Calculated properties

LaZn6Ga2 (P4/mmm) by r2SCAN meta-GGA => wavelength (dip in reflectance) 520 nm, reflectance (dip in reflectance) 63 %
Sn₄Mg₂Sr (C2/c) by r2SCAN meta-GGA => elastic constant (C44) 7.1 GPa, elastic constant (C55) 10.8 GPa, elastic constant (C66) 17.6 GPa, elastic constant (C15) 1.6 GPa, elastic constant (C25) 5.7 GPa, elastic constant (C35) -6.8 GPa
CeCs₂Ge₃O₉ (P6₃/m) by r2SCAN meta-GGA => electrons per atom (filled shells, Cs 5p) 5.9, band centre from the valence band top (filled shells, Cs 5p) -6.01 eV, electrons per atom (filled shells, Ce 5d) 1.4, band centre from the valence band top (filled shells, Ce 5d) -2.22 eV, electrons per atom (filled shells, Ce 4f) 0.9, band centre from the valence band top (filled shells, Ce 4f) -0.88 eV
Bi₂Ca₃LiH (Pnma) by r2SCAN+rVV10 => formation energy -1.0 eV per atom
C₁₃H₁₀N₂O₃ (P1̄) by r2SCAN+rVV10 => mean Bader charge (C) 0.14 e, mean Bader charge (H) 0.13 e, mean Bader charge (O) -0.74 e, mean Bader charge (N) -0.48 e
Sn₂GaAu (R3m) by r2SCAN meta-GGA => wavelength (dip in reflectance) 520 nm, reflectance (dip in reflectance) 70 %
Cs2KGdBr6 (Fm-3m) by r2SCAN+rVV10 => mean Bader basin volume (Cs) 44.9 Å³, mean Bader basin volume (K) 19.1 Å³, mean Bader basin volume (Gd) 16.5 Å³, mean Bader basin volume (Br) 44.8 Å³
Zn₇Cu₅Sc (Imm2) by r2SCAN meta-GGA => mean Bader charge (Sc) 1.61 e, mean Bader charge (Cu) -0.30 e, mean Bader charge (Zn) -0.01 e
PaCaNaS₄ (Imma) by r2SCAN+rVV10 => electrons per atom (filled shells, Pa 6d) 2.7, electrons per atom (filled shells, Pa 5f) 1.7, band centre from the valence band top (filled shells, Pa 5f) -1.01 eV, electrons per atom (filled shells, S 3p) 4.7, band centre from the valence band top (filled shells, S 3p) -1.45 eV
Pt₃IrCa₂Si₄ (P4̄m2) by r2SCAN meta-GGA => electrons per atom (filled shells, Ir 5d) 8.2, band centre from the Fermi level (filled shells, Ir 5d) -3.58 eV, electrons per atom (filled shells, Pt 5d) 9.0, band centre from the Fermi level (filled shells, Pt 5d) -4.64 eV, electrons per atom (filled shells, Si 3p) 3.0, band centre from the Fermi level (filled shells, Si 3p) -4.25 eV
W₂CsO₂F₉ (P2/c) by r2SCAN meta-GGA => mean Bader basin volume (Cs) 35.9 Å³, mean Bader basin volume (W) 8.8 Å³, mean Bader basin volume (O) 18.5 Å³, mean Bader basin volume (F) 15.9 Å³
Au₃PdCa (Cmcm) by r2SCAN meta-GGA => width of hyperbolic range 0.00 eV, mean interband ε2 from 800 to 2500 nm 32